Crystal, Space group, System, Functional, Remark, Result, experiment
ordered MnHgS0.5Te1.5, R3m, -, DFT-HSE06, -, largest on-site spin moment 4.573 Bohr magnetons, -
CuC2N2Se2, P-1, on the lattice of CuC2N2S2, TASK, -, largest on-site spin moment 0.475 Bohr magnetons, -
VPb2O4, I4/mmm, on the lattice of Ba2VO4, DFT-r2SCAN, -, largest on-site spin moment 0.853 Bohr magnetons, -
MoF2Cl2, P2/c, at 4.5 GPa, vdW-DF2, -, largest on-site spin moment 1.592 Bohr magnetons, -
VMgCaI6, P312, -1% biaxial strain in the (0001) plane, vdW-DF-cx, -, largest on-site spin moment 2.780 Bohr magnetons, -
CrYF6, R-3, -1.5% biaxial strain in the (0001) plane, HLE17, -, largest on-site spin moment 2.934 Bohr magnetons, -
NiPSe3, C2/m, -, DFT-r2SCAN, not the ground state, largest on-site spin moment 1.363 Bohr magnetons, -
SmYO2Br2, Imma, -, DFT-PBEsol, -, largest on-site spin moment 4.941 Bohr magnetons; SmOBr–YOBr mixing energy (P4/nmm endmembers as reference) 15.20 meV per atom, -
Mo2CaO4, I4_1/amd, -, DFT-PBEsol, -, largest on-site spin moment 1.113 Bohr magnetons, -
Ruddlesden-Popper Fe2Sr3O6, -, -, PBEsol+U, not the ground state, largest on-site spin moment 4.311 Bohr magnetons, -
Mn3HgSeTe3, P3m1, -, DFT-r2SCAN, not the ground state, largest on-site spin moment 4.626 Bohr magnetons, -
MnS2, R-3m, "+3.6% biaxial strain in the (0001) plane, other dimensions held", r2SCAN+rVV10, -, largest on-site spin moment 3.251 Bohr magnetons; energy relative to the unstrained structure 23.67 meV per atom; mean in-plane stress (negative in compression) 4.807 GPa, "unstrained MnS2 (pyrite, Pa-3): ordered moment 5 μB (for Mn)"